Calculated properties

Q: What does rVV10 give for Y4Ge2BrCl3 (space group Cm)?
A: The bulk modulus B<sub>0</sub> is 31 GPa.

Q: What does PBEsol give for tetragonal Ga<sub>2</sub>NAs (space group P-4m2)?
A: The softest optical mode frequency at q = 0 (negative if unstable) is 59.28 cm-1.

Q: What does HSE06 give for rhombohedral LiIrS<sub>2</sub> (space group R-3m)?
A: The formation enthalpy is -0.9 eV atom⁻¹.

Task: estimate the r²SCAN+SOC result for MoCo (space group P4/mmm).
Answer: density of states within about 0.2 eV of the Fermi energy 0.568 states/eV per atom

Task: estimate the r²SCAN result for Cs3WO3F3 (space group R3).
Answer: V/N 22 A^3/atom

Q: What does PBEsol give for BaV2F6 (space group P-31m) (remark: not the ground state)?
A: The CBM effective mass is 0.61 m0.

Q: What does TASK give for orthorhombic Cd<sub>3</sub>ZnTeS<sub>3</sub> (space group Pmm2)?
A: The computed band gap is 2.1 eV.

Q: What does HISS+SOC give for Ba2SrNSb (space group P4/mmm) (on the lattice of Ba2SrNBi)?
A: The computed band gap is 0.6 eV.

Task: estimate the rVV10 result for Ge2SSe3 (space group Cm) (-3.6% biaxial strain in the (001) plane) (remark: without LO-TO splitting).
Answer: top zone-centre optical mode 385 cm-1

Task: estimate the PBEsol result for orthorhombic Hg<sub>4</sub>ZnSe<sub>2</sub>Te<sub>3</sub> (space group Imm2) (+3% [001]/[010] shear strain).
Answer: strain-induced change in total energy 1.877 meV atom⁻¹ and shear stress τ 0.650 GPa

Task: estimate the rVV10 result for 1T-HfS2 (space group P-3m1).
Answer: V/N 23 A^3/atom

Q: What does r²SCAN give for trigonal MgHg<sub>2</sub>Zn<sub>3</sub>Te<sub>6</sub> (space group P3m1)?
A: The softest optical mode frequency at q = 0 (negative if unstable) is 16.82 cm-1, the directionally averaged lattice thermal conductivity κ<sub>L</sub> at room temperature is 1.965 W/(m·K), the lattice thermal conductivity perpendicular to the c axis at room temperature is 2.379 W/(m·K) and the average lattice thermal conductivity of the isotopically pure crystal at room temperature is 1.998 W/(m·K).

Q: What does r²SCAN give for orthorhombic LiGeNO (space group Pmmn)?
A: The softest optical mode frequency at q = 0 (negative if unstable) is 191.0 cm-1.

Task: estimate the r²SCAN+rVV10 result for tetragonal YTiSi (space group P4/nmm).
Answer: formation enthalpy -0.7 eV atom⁻¹

Task: estimate the GAM result for CaCuAl6 (space group P4/mmm).
Answer: formation enthalpy 0.3 eV atom⁻¹

Task: estimate the PBEsol result for tetragonal TiSi<sub>3</sub>C<sub>4</sub> (space group P-4m2).
Answer: computed band gap 1.0 eV